r2SCAN predicts that an In atom (bonded to 6 O; 3.88 Å from the defect) at interstitial H (charge -1; as H on metal; nearest metals Zn at 1.7 Å, Zn at 1.7 Å, Zn at 2.7 Å, In at 2.9 Å and Zn at 3.0 Å) in amorphous 1:1:2 indium-gallium-zinc oxide (remark: not checked against measurements; a learned potential made the glass; usually not the lowest form at this charge; without the cell's charged background, about 0.2 eV higher per unit of positive charge; with the core hole its sign may differ) has an In 1s binding energy shift without final-state effects, relative to the In average in the defect-free film of 0.12 eV and an initial-state ΔBE(In 1s) vs. the same atom without the defect of 0.31 eV.

r2SCAN predicts that an In atom (bonded to 5 O; 3.94 Å from the defect) at an O vacancy holding two H (charge +2; as one H on metal and a hydroxyl; the missing O was bonded to 4 In; nearest metals In at 2.0 Å, In at 2.1 Å, In at 2.4 Å, In at 2.6 Å and In at 3.5 Å) in amorphous indium zinc oxide with an atomic In:Zn ratio of 1:1 (remark: not checked against measurements; a learned potential made the glass; without the cell's charged background, about 0.2 eV higher per unit of positive charge; with the core hole its sign may differ) has an In 1s binding energy shift without final-state effects, relative to the In average in the defect-free film of 0.30 eV and an initial-state ΔBE(In 1s) vs. the same atom without the defect of 0.18 eV.

r2SCAN gives an In atom (bonded to 6 O; 3.80 Å from the defect) at interstitial H (charge +1; as a hydroxyl; nearest metals Ga at 2.4 Å, In at 2.5 Å, Ga at 2.5 Å, In at 2.6 Å and In at 3.3 Å) in amorphous indium gallium oxide with an atomic In:Ga ratio of 3:1 (remark: not checked against measurements; a learned potential made the glass; without the cell's charged background, about 0.2 eV higher per unit of positive charge; with the core hole its sign may differ) an In 1s binding energy shift without final-state effects, relative to the In average in the defect-free film of 0.07 eV and an initial-state ΔBE(In 1s) vs. the same atom without the defect of 0.01 eV.

r2SCAN gives an In atom (bonded to 5 O; 3.97 Å from the defect) at an O vacancy holding two H (charge 0; as two H on metals; the missing O was bonded to 2 In, 1 Ga and 1 Zn; nearest metals In at 2.1 Å, In at 2.1 Å, Ga at 2.3 Å, Zn at 2.8 Å and Ga at 3.3 Å) in amorphous 3:1:2 indium-gallium-zinc oxide (remark: not checked against measurements; a learned potential made the glass; includes a lasting rearrangement of the glass; with the core hole its sign may differ) an In 1s binding energy shift without final-state effects, relative to the In average in the defect-free film of -0.15 eV and an initial-state ΔBE(In 1s) vs. the same atom without the defect of -0.05 eV.

r2SCAN gives an In atom (bonded to 5 O; 3.66 Å from the defect) at interstitial H (charge +1; as a hydroxyl; nearest metals Zn at 2.6 Å, In at 2.6 Å, In at 2.6 Å, Zn at 3.0 Å and Ga at 3.0 Å) in amorphous 2:1:1 indium-gallium-zinc oxide (remark: not checked against measurements; a learned potential made the glass; without the cell's charged background, about 0.2 eV higher per unit of positive charge; with the core hole its sign may differ) an In 1s binding energy shift without final-state effects, relative to the In average in the defect-free film of -0.30 eV and an initial-state ΔBE(In 1s) vs. the same atom without the defect of 0.06 eV.

r2SCAN predicts that an In atom (bonded to 6 O; 3.29 Å from the defect) at an O vacancy holding one H (charge -1; as H on metal; the missing O was bonded to 3 In and 1 Ga; nearest metals In at 1.6 Å, In at 1.7 Å, In at 2.5 Å, In at 3.3 Å and In at 3.4 Å) in amorphous 4:1:1 indium-gallium-zinc oxide (remark: not checked against measurements; a learned potential made the glass; it may ionize in a larger cell; metals trap two of the electrons, and in HSE06 such forms are almost never as stable as charge +1; without the cell's charged background, about 0.2 eV higher per unit of positive charge; with the core hole its sign may differ) has an In 1s binding energy shift without final-state effects, relative to the In average in the defect-free film of 0.03 eV and an initial-state ΔBE(In 1s) vs. the same atom without the defect of -0.40 eV.

r2SCAN predicts that an In atom (bonded to 5 O; to 6 O without the defect; 2.49 Å from the defect) at an O vacancy (charge 0; the missing O was bonded to 4 In; nearest metals In at 1.7 Å, In at 2.1 Å, In at 2.5 Å, In at 2.6 Å and Ga at 3.8 Å) in amorphous indium gallium oxide with an atomic In:Ga ratio of 1:1 (remark: not checked against measurements; a learned potential made the glass; includes a lasting rearrangement of the glass; with the core hole its sign may differ) has an In 1s binding energy shift without final-state effects, relative to the In average in the defect-free film of -0.25 eV and an initial-state ΔBE(In 1s) vs. the same atom without the defect of -0.06 eV.

r2SCAN predicts that an In atom (bonded to 5 O; 3.62 Å from the defect) at interstitial H (charge +1; as a hydroxyl; nearest metals Zn at 2.4 Å, Zn at 2.4 Å, Zn at 2.4 Å, Ga at 2.4 Å and In at 2.7 Å) in InGaZnO4 (amorphous, low density, 5.53 g/cm³) (remark: not checked against measurements; a learned potential made the glass; without the cell's charged background, about 0.2 eV higher per unit of positive charge; with the core hole its sign may differ) has an In 1s binding energy shift without final-state effects, relative to the In average in the defect-free film of 0.32 eV and an initial-state ΔBE(In 1s) vs. the same atom without the defect of 0.12 eV.

r2SCAN gives an In atom (bonded to 5 O; 3.77 Å from the defect) at interstitial H (charge +1; as a hydroxyl; nearest metals Ga at 2.4 Å, Zn at 2.7 Å, In at 2.7 Å, Ga at 2.8 Å and In at 3.0 Å) in amorphous 1:2:1 indium-gallium-zinc oxide (remark: not checked against measurements; a learned potential made the glass; without the cell's charged background, about 0.2 eV higher per unit of positive charge; with the core hole its sign may differ) an In 1s binding energy shift without final-state effects, relative to the In average in the defect-free film of 0.00 eV and an initial-state ΔBE(In 1s) vs. the same atom without the defect of 0.07 eV.

r2SCAN gives an In atom (bonded to 6 O; 2.78 Å from the defect) at interstitial H (charge +1; as a hydroxyl; nearest metals In at 2.6 Å, In at 2.8 Å, In at 2.9 Å, In at 3.2 Å and In at 3.3 Å) in amorphous In2O3 (remark: not checked against measurements; a learned potential made the glass; without the cell's charged background, about 0.2 eV higher per unit of positive charge; with the core hole its sign may differ) an In 1s binding energy shift without final-state effects, relative to the In average in the defect-free film of 0.10 eV and an initial-state ΔBE(In 1s) vs. the same atom without the defect of 0.27 eV.

r2SCAN predicts that an In atom (bonded to 5 O; 3.14 Å from the defect) at an O vacancy holding one H (charge +1; as H on metal; the missing O was bonded to 2 In and 1 Ga; nearest metals In at 1.9 Å, In at 2.1 Å, Ga at 2.6 Å, Ga at 3.1 Å and Ga at 3.3 Å) in amorphous In-Ga oxide (In:Ga = 2:1) (remark: not checked against measurements; a learned potential made the glass; without the cell's charged background, about 0.2 eV higher per unit of positive charge; with the core hole its sign may differ) has an In 1s binding energy shift without final-state effects, relative to the In average in the defect-free film of -0.30 eV and an initial-state ΔBE(In 1s) vs. the same atom without the defect of -0.04 eV.

r2SCAN predicts that an In atom (bonded to 5 O; 2.50 Å from the defect) at an O vacancy holding two H (charge +2; as one H on metal and a hydroxyl; the missing O was bonded to 2 In and 2 Ga; nearest metals Ga at 1.8 Å, Ga at 2.2 Å, In at 2.4 Å, In at 2.5 Å and Zn at 3.5 Å) in amorphous 4:2:3 indium-gallium-zinc oxide (remark: not checked against measurements; a learned potential made the glass; without the cell's charged background, about 0.2 eV higher per unit of positive charge; with the core hole its sign may differ) has an In 1s binding energy shift without final-state effects, relative to the In average in the defect-free film of 0.31 eV and an initial-state ΔBE(In 1s) vs. the same atom without the defect of 0.24 eV.

r2SCAN predicts that an In atom (bonded to 5 O; 3.23 Å from the defect) at interstitial H (charge -1; as H on metal; nearest metals Ga at 1.7 Å, In at 1.8 Å, Zn at 2.7 Å, In at 3.2 Å and In at 3.3 Å) in amorphous 3:1:1 indium-gallium-zinc oxide (remark: not checked against measurements; a learned potential made the glass; usually not the lowest form at this charge; without the cell's charged background, about 0.2 eV higher per unit of positive charge; with the core hole its sign may differ) has an In 1s binding energy shift without final-state effects, relative to the In average in the defect-free film of 0.33 eV and an initial-state ΔBE(In 1s) vs. the same atom without the defect of -0.05 eV.

r2SCAN gives an In atom (bonded to 5 O and 1 H; to 6 O without the defect; 1.98 Å from the defect) at an O vacancy holding one H (charge +1; as H on metal; the missing O was bonded to 1 In and 3 Ga; nearest metals Ga at 2.0 Å, In at 2.3 Å, Ga at 2.4 Å, Ga at 2.9 Å and In at 3.6 Å) in amorphous indium gallium oxide with an atomic In:Ga ratio of 1:5 (remark: not checked against measurements; a learned potential made the glass; without the cell's charged background, about 0.2 eV higher per unit of positive charge; with the core hole its sign may differ) an In 1s binding energy shift without final-state effects, relative to the In average in the defect-free film of 0.25 eV and an initial-state ΔBE(In 1s) vs. the same atom without the defect of 0.04 eV.

r2SCAN predicts that an In atom (bonded to 5 O; 3.24 Å from the defect) at an O vacancy holding one H (charge -1; as H on metal; the missing O was bonded to 2 In and 2 Zn; nearest metals Zn at 1.9 Å, In at 1.9 Å, Zn at 2.3 Å, In at 2.6 Å and Zn at 3.7 Å) in amorphous 2:1:3 indium-gallium-zinc oxide (remark: not checked against measurements; a learned potential made the glass; it may ionize in a larger cell; metals trap two of the electrons, and in HSE06 such forms are almost never as stable as charge +1; without the cell's charged background, about 0.2 eV higher per unit of positive charge; with the core hole its sign may differ) has an In 1s binding energy shift without final-state effects, relative to the In average in the defect-free film of 0.26 eV and an initial-state ΔBE(In 1s) vs. the same atom without the defect of -0.05 eV.

r2SCAN predicts that an In atom (bonded to 6 O; 2.50 Å from the defect) at an O vacancy holding two H (charge +2; as one H on metal and a hydroxyl; the missing O was bonded to 4 In; nearest metals In at 2.1 Å, In at 2.2 Å, In at 2.3 Å, In at 2.3 Å and In at 3.4 Å) in amorphous 10:1:1 indium-gallium-zinc oxide (remark: not checked against measurements; a learned potential made the glass; without the cell's charged background, about 0.2 eV higher per unit of positive charge; with the core hole its sign may differ) has an In 1s binding energy shift without final-state effects, relative to the In average in the defect-free film of 0.03 eV and an initial-state ΔBE(In 1s) vs. the same atom without the defect of 0.27 eV.

r2SCAN gives an In atom (bonded to 6 O; 2.90 Å from the defect) at interstitial H (charge +1; as a hydroxyl; nearest metals Ga at 2.5 Å, In at 2.7 Å, Ga at 2.8 Å, Zn at 2.8 Å and In at 2.9 Å) in amorphous 2:2:1 indium-gallium-zinc oxide (remark: not checked against measurements; a learned potential made the glass; without the cell's charged background, about 0.2 eV higher per unit of positive charge; with the core hole its sign may differ) an In 1s binding energy shift without final-state effects, relative to the In average in the defect-free film of -0.41 eV and an initial-state ΔBE(In 1s) vs. the same atom without the defect of 0.14 eV.

r2SCAN predicts that an In atom (bonded to 5 O; 4.00 Å from the defect) at an O vacancy holding one H (charge +1; as H on metal; the missing O was bonded to 2 In and 2 Zn; nearest metals Zn at 1.7 Å, In at 2.5 Å, In at 2.7 Å, Zn at 2.8 Å and Ga at 3.1 Å) in amorphous 5:1:3 indium-gallium-zinc oxide (remark: not checked against measurements; a learned potential made the glass; includes a lasting rearrangement of the glass; without the cell's charged background, about 0.2 eV higher per unit of positive charge; with the core hole its sign may differ) has an In 1s binding energy shift without final-state effects, relative to the In average in the defect-free film of 0.54 eV and an initial-state ΔBE(In 1s) vs. the same atom without the defect of 0.13 eV.

r2SCAN gives an In atom (bonded to 4 O and 1 H; to 5 O without the defect; 1.99 Å from the defect) at an O vacancy holding one H (charge +1; as H on metal; the missing O was bonded to 2 In, 1 Ga and 1 Zn; nearest metals In at 2.1 Å, In at 2.2 Å, Ga at 2.2 Å, Zn at 2.6 Å and Zn at 3.6 Å) in amorphous 1:3:2 indium-gallium-zinc oxide (remark: not checked against measurements; a learned potential made the glass; without the cell's charged background, about 0.2 eV higher per unit of positive charge; with the core hole its sign may differ) an In 1s binding energy shift without final-state effects, relative to the In average in the defect-free film of 0.39 eV and an initial-state ΔBE(In 1s) vs. the same atom without the defect of 0.50 eV.

r2SCAN gives an In atom (bonded to 5 O; to 6 O without the defect; 2.39 Å from the defect) at an O vacancy holding one H (charge +1; as H on metal; the missing O was bonded to 1 In and 3 Zn; nearest metals Zn at 1.9 Å, Zn at 1.9 Å, Zn at 1.9 Å, In at 2.4 Å and Zn at 3.4 Å) in amorphous In-Ga-Zn oxide (In:Ga:Zn = 1:1:4) (remark: not checked against measurements; a learned potential made the glass; without the cell's charged background, about 0.2 eV higher per unit of positive charge; with the core hole its sign may differ) an In 1s binding energy shift without final-state effects, relative to the In average in the defect-free film of 0.41 eV and an initial-state ΔBE(In 1s) vs. the same atom without the defect of 0.60 eV.

r2SCAN predicts that an In atom (with a share of the trapped electrons; neighbours O at 2.13, 2.17, 2.20 and 2.63 Å; nearest metal In at 2.92 Å; 4.36 Å from the defect) at interstitial H (charge -1; as a hydroxyl; nearest metals Ga at 2.4 Å, Zn at 2.6 Å, In at 2.8 Å, In at 2.9 Å and Ga at 3.2 Å) in amorphous 1:4:1 indium-gallium-zinc oxide (remark: not checked against measurements; a learned potential made the glass; metals trap two of the electrons, and in HSE06 such forms are almost never as stable as charge +1; without the cell's charged background, about 0.2 eV higher per unit of positive charge; with the core hole its sign may differ) has an In 1s binding energy shift without final-state effects, relative to the In average in the defect-free film of -0.01 eV and an initial-state ΔBE(In 1s) vs. the same atom without the defect of -0.03 eV.